First-principles data

## Ti3Co3Ge2Si in P-62m, no. 189, (0001) biaxial strain, ε = -4.5%
DFT-PBEsol results
lattice parameter along the a axis: 5.804 Å
c-axis lattice parameter: 3.825 Å
theoretical density: 7.346 g cm⁻³
mean NN distance: 2.380 Å
shortest bond length from Ti to its first coordination sphere: 2.564 Å
distance from Ti to its farthest first-shell neighbor: 2.957 Å

## Sc2InAl2N5 in I4/mmm, no. 139, uniaxial strain ∥ [001]: -1%
DFT-PBEsol results
lattice parameter along the a axis: 3.123 Å
c-axis lattice parameter: 21.45 Å
theoretical density: 5.218 g cm⁻³
mean NN distance: 2.024 Å
shortest bond length from Al to its first coordination sphere: 1.909 Å
distance from Al to its farthest first-shell neighbor: 2.209 Å

## zinc-blende GaP in F-43m
DFT (LDA) results
lattice parameter along the a axis: 5.396 Å
theoretical density: 4.257 g cm⁻³
mean NN distance: 2.337 Å
experiment: a = 5.45 Å (300 K), density = 4.13 g/cm³ (theoretical density)

## MgCd2ZnS4 in P3m1, +0.5% biaxial strain in the (0001) plane
DFT-PBEsol results
lattice parameter along the a axis: 4.019 Å
c-axis lattice parameter: 13.11 Å
theoretical density: 4.009 g cm⁻³
mean NN distance: 2.423 Å
shortest bond length from S to its first coordination sphere: 2.321 Å
distance from S to its farthest first-shell neighbor: 2.523 Å

## tetragonal PbTiO3, (110) biaxial strain, ε = -1.2%
DFT-PBE results
lattice parameter along the a axis: 3.824 Å
c-axis lattice parameter: 4.694 Å
theoretical density: 7.331 g cm⁻³
mean NN distance: 1.989 Å
shortest bond length from Ti to its first coordination sphere: 1.748 Å
distance from Ti to its farthest first-shell neighbor: 1.748 Å
experiment: unstrained PbTiO3 (tetragonal perovskite, P4mm): a = 3.899, c = 4.153 Å (298 K); unstrained PbTiO3 (tetragonal, P4mm): density = 7.95 g/cm³ (single crystal, 293 K)

## ordered In0.2Ga0.8 in P4/nbm, no. 125
DFT-PBEsol results
remark: doubtful
lattice parameter along the a axis: 5.638 Å

## HgIn2As2Br2 in C2, no. 5
DFT-PBE results
lattice parameter along the a axis: 8.951 Å
b: 11.72 Å
c-axis lattice parameter: 6.436 Å
theoretical density: 4.977 g cm⁻³
mean NN distance: 2.635 Å
conventional unit-cell parameter β: 133.0 degrees

## Sc2InGaO6 in R3, R3 order with 46% unlike pairs
DFT-PBE results
lattice parameter along the a axis: 5.356 Å
c-axis lattice parameter: 14.21 Å
theoretical density: 5.227 g cm⁻³
mean NN distance: 2.039 Å

## Ru3Co2Cu in Pm, no. 6
DFT-PBE results
lattice parameter along the a axis: 4.481 Å
b: 2.633 Å
c-axis lattice parameter: 6.424 Å
theoretical density: 10.62 g cm⁻³
mean NN distance: 2.523 Å
conventional unit-cell parameter β: 90.30 degrees

## ordered Sn0.25Si0.25Ge0.5 in P3m1, no. 156
DFT-PBE results
lattice parameter along the a axis: 4.172 Å
c-axis lattice parameter: 13.72 Å
theoretical density: 4.690 g cm⁻³
mean NN distance: 2.503 Å
shortest bond length from Ge to its first coordination sphere: 2.437 Å
distance from Ge to its farthest first-shell neighbor: 2.683 Å

## Cd3F2Br2Cl2 in Fmmm, no. 69, uniaxial strain ∥ [001]: +0.5%
DFT-PBE results
lattice parameter along the a axis: 8.619 Å
b: 10.77 Å
c-axis lattice parameter: 11.64 Å
theoretical density: 3.727 g cm⁻³
mean NN distance: 2.409 Å
shortest bond length from F to its first coordination sphere: 2.155 Å

## Sr2Ir2O5 in P4/mmm, no. 123
DFT-PBEsol results
lattice parameter along the a axis: 5.567 Å
c-axis lattice parameter: 3.905 Å
theoretical density: 8.777 g cm⁻³
mean NN distance: 2.138 Å

## RuMo4 in I4/mmm, at 1.5 GPa
DFT-PBE results
lattice parameter along the a axis: 2.704 Å
c-axis lattice parameter: 21.28 Å
theoretical density: 10.35 g cm⁻³
mean NN distance: 2.704 Å
shortest bond length from Ru to its first coordination sphere: 2.704 Å
distance from Ru to its farthest first-shell neighbor: 2.717 Å

## α-CaGe2
DFT-PBEsol results
lattice parameter along the a axis: 3.993 Å
c-axis lattice parameter: 10.04 Å
theoretical density: 4.438 g cm⁻³
mean NN distance: 2.684 Å
minimum distance from Ca to any other atom: 2.970 Å

## rutile-type IrO2, (001) biaxial strain, ε = +0.75%
DFT-PBEsol results
lattice parameter along the a axis: 4.518 Å
c-axis lattice parameter: 3.149 Å
theoretical density: 11.58 g cm⁻³
mean NN distance: 1.968 Å
shortest bond length from Ir to its first coordination sphere: 1.968 Å
distance from Ir to its farthest first-shell neighbor: 1.996 Å
experiment: unstrained IrO2 (P42/mnm): density = 11.655 g/cm³; unstrained IrO2 (rutile, P42/mnm): a = 4.49, c = 3.14 Å

## LiInO2 in P4/nmm, no. 129, (001) biaxial strain, ε = -0.75%
PBE+D3(BJ) results
lattice parameter along the a axis: 3.299 Å
c-axis lattice parameter: 8.408 Å
theoretical density: 5.580 g cm⁻³
mean NN distance: 1.985 Å
shortest bond length from In to its first coordination sphere: 1.975 Å
distance from In to its farthest first-shell neighbor: 2.368 Å

## Mg2ZnO3 in I4/mmm, +1.6% biaxial strain in the (001) plane
DFT-PBEsol results
lattice parameter along the a axis: 3.044 Å
c-axis lattice parameter: 12.52 Å
theoretical density: 4.636 g cm⁻³
mean NN distance: 2.082 Å
shortest bond length from Mg to its first coordination sphere: 2.070 Å
distance from Mg to its farthest first-shell neighbor: 2.153 Å

## Li2Al2SiGe3O12 in P1, no. 1, uniaxial strain ∥ [100]: -1.6%
DFT-PBE results
lattice parameter along the a axis: 5.349 Å
b: 6.552 Å
c-axis lattice parameter: 6.611 Å
theoretical density: 3.917 g cm⁻³
mean NN distance: 1.764 Å
shortest bond length from Ge to its first coordination sphere: 1.713 Å

## PtS in P42/mmc, -2% biaxial strain in the (001) plane
DFT-PBEsol results
lattice parameter along the a axis: 3.405 Å
c-axis lattice parameter: 6.174 Å
theoretical density: 10.54 g cm⁻³
mean NN distance: 2.298 Å
shortest bond length from Pt to its first coordination sphere: 2.298 Å
distance from Pt to its farthest first-shell neighbor: 2.298 Å
experiment: unstrained PtS (P42/mmc): density = 10.04 g/cm³ (300 K); unstrained PtS (cooperite, P42/mmc): a = 3.47, c = 6.12 Å

## Ba4FeTaO8 in Cmmm
PBE+U results
lattice parameter along the a axis: 5.805 Å
b: 13.40 Å
c-axis lattice parameter: 5.802 Å

## Cd6S3Se2Te in Cm
DFT (LDA) results
lattice parameter along the a axis: 15.61 Å
b: 4.219 Å
c-axis lattice parameter: 10.04 Å
theoretical density: 5.510 g cm⁻³
mean NN distance: 2.541 Å
conventional unit-cell parameter β: 105.6 degrees

## GaVO2Se2 in P-6m2, no. 187
PBE+D3(BJ) results
lattice parameter along the a axis: 2.786 Å
c-axis lattice parameter: 13.36 Å
theoretical density: 5.746 g cm⁻³
mean NN distance: 2.377 Å

## Pb3SnSe4 in P4/mmm, no. 123
DFT-PBE results
lattice parameter along the a axis: 4.363 Å
c-axis lattice parameter: 12.39 Å
theoretical density: 7.436 g cm⁻³
mean NN distance: 3.071 Å
shortest bond length from Sn to its first coordination sphere: 3.047 Å
distance from Sn to its farthest first-shell neighbor: 3.085 Å

## CoAgGa in P3m1, no. 156, ferromagnetic order
DFT-PBE results
lattice parameter along the a axis: 2.827 Å
c-axis lattice parameter: 6.426 Å
theoretical density: 8.829 g cm⁻³
mean NN distance: 2.561 Å